Task: estimate the r²SCAN+rVV10 on rescaled r²SCAN geometries result for sulfur trapped by the iridium vacancy in iridium oxide (IrO₂) (P4₂/mnm) (S at a site neighboring 3 O) (remark: not checked against measurements).
Answer: binding energy of interstitial sulfur to the vacancy excluding ZPE (positive for attraction) 5.31 eV and trapping energy of interstitial sulfur at the vacancy (positive if trapping is favourable, including r2SCAN zero-point energy) 5.34 eV

Task: estimate the r2SCAN result for sulfur trapped by the nitrogen vacancy in molybdenum mononitride (MoN) (Pnma) (S adjacent to 6 Mo and 6 N) (remark: not checked against measurements; the small cell strains the interstitial, raising its energy).
Answer: binding energy of interstitial sulfur to the vacancy excluding ZPE (positive for attraction) 4.33 eV and E_bind(S_i–vacancy) incl. ZPE (attraction positive) 4.33 eV

Task: estimate the r²SCAN+rVV10 on rescaled r²SCAN geometries result for sulfur trapped by the tantalum vacancy in tantalum carbide (TaC) (Fm3̄m) (S with 5 Ta and 6 C neighbors, host C shifted to off-lattice positions) (remark: not checked against measurements; the small cell strains the interstitial, raising its energy).
Answer: binding energy of interstitial sulfur to the vacancy excluding ZPE (positive for attraction) 4.29 eV and trapping energy of interstitial sulfur at the vacancy (positive if trapping is favourable, including r2SCAN zero-point energy) 4.29 eV

Task: estimate the r²SCAN+rVV10 on rescaled r²SCAN geometries result for sulfur trapped by the carbon vacancy in tungsten carbide (WC) (P6̄m2) (S adjacent to 6 W and 8 C) (remark: not checked against measurements).
Answer: binding energy of interstitial sulfur to the vacancy excluding ZPE (positive for attraction) 7.79 eV and trapping energy of interstitial sulfur at the vacancy (positive if trapping is favourable, including r2SCAN zero-point energy) 7.79 eV